DFT results

Ca2AgGa6Sn (P-4m2, #115), Sn_Ga^{×} defect (site 3 of 4), supercell of 30 atoms / r2SCAN / DOS within ~0.4 eV of EF: 0.231 states/eV per atom
MgNi2O4 (C2/m, #12), Zn_Ni defect (site 1 of 3), 1-in-8 replacement / PBEsol (remark: doubtful: the average over energy may be far from the value at the Fermi level itself, and can even change the other way) / DOS within ~0.4 eV of EF: 0.364 states/eV per atom
Ti5C4O (R-3m, #166), Cl_C defect (site 1 of 2), 1-in-16 replacement / HSE06 / DOS within ~0.4 eV of EF: 0.207 states/eV per atom
MnPd6Bi (P4/mmm, #123), V_Pd^{×} defect (next to 4 Bi and 8 Pd), supercell of 32 atoms / r2SCAN / DOS within ~0.4 eV of EF: 0.586 states/eV per atom / spin polarization near the Fermi level: -0.95 % / net spin magnetic moment per cell: 19.24 μ_B / maximum atom-resolved spin moment: 4.331 μ_B
fluorite-type PtGa2 (Fm-3m, #225) / WC (remark: doubtful) / DOS within ~0.4 eV of EF: 0.371 states/eV per atom
Mg2Fe3P (R-3m, #166), Ru_Fe defect, 1-in-12 replacement / r2SCAN (remark: not the ground state) / DOS within ~0.4 eV of EF: 0.599 states/eV per atom / spin polarization near the Fermi level: -39.53 % / net spin magnetic moment per cell: 23.16 μ_B / maximum atom-resolved spin moment: 2.357 μ_B
Pd5Sn (Cmmm, #65), V_Pd^{×} defect (site 1 of 3), supercell of 36 atoms / rev-vdW-DF2 / DOS within ~0.4 eV of EF: 0.730 states/eV per atom
Zr2AuAg (I4/mmm), Pt substituting for Au, 1 in 8 / r2SCAN / DOS within ~0.4 eV of EF: 0.940 states/eV per atom